r²SCAN gives Ni substituting for Cu at the coincidence interface of Al-terminated θ-CuAl2(001) with O-terminated α-quartz SiO2(0001) (Cu replaced by a solute atom 2.1 Å from the interface, coverage one solute per 1.08 nm², 3 and 5 surface cells matched, relative rotation 15°, SiO2 strained 3.5% and -0.4%) (remark: not checked against measurements; an idealized interface, with no sites tried inside the SiO2; the partner has distorted) an E_seg relative to a substitutional site in bulk CuAl2 (negative if bound) of 0.05 eV.
RPBE predicts that S on the Cu sublattice at the metastable structure of the Σ5 (310)[001] symmetric tilt boundary in θ-CuAl2 (solute concentration at the boundary of 1 atom/0.91 nm²) (remark: not checked against measurements; the solute relaxes over 1 Å off that site) has a segregation energy from its most stable form, off the lattice sites beside an empty Cu site, in bulk CuAl2 (negative if bound) (most stable site) of -1.18 eV.